* amorphous In-Zn oxide (In:Zn = 1:2), H atom (of a hydroxyl; nearest O at 1.000 and 1.74 Å; its O has Zn at 1.92 Å (which has 4 O), Zn at 2.04 Å (4 O), In at 2.35 Å (6 O)) at interstitial H (charge -1; as a hydroxyl; nearest metals Zn at 2.3 Å, Zn at 2.4 Å, In at 2.8 Å, Zn at 3.0 Å and In at 3.0 Å): HSE06 on r2SCAN geometries (remark: such values missed their lab check, which had only other elements; a learned potential made the glass; it may ionize in a larger cell; metals trap two of the electrons, and in HSE06 such forms are almost never as stable as charge +1) quadrupole coupling C_Q of ²H 0.197 MHz, field-gradient asymmetry η 0.06
* amorphous In-Ga oxide (In:Ga = 3:1), H atom (of a hydroxyl; nearest O at 0.992 and 1.87 Å; its O has Ga at 2.08 Å (which has 6 O), In at 2.14 Å (5 O), Ga at 2.16 Å (5 O)) at interstitial H (charge +1; as a hydroxyl; nearest metals In at 2.6 Å, Ga at 2.6 Å, Ga at 2.7 Å, In at 2.9 Å and In at 2.9 Å): LAK on r2SCAN geometries (remark: such values missed their lab check, which had only other elements; a learned potential made the glass) quadrupole coupling C_Q of ²H 0.213 MHz, field-gradient asymmetry η 0.03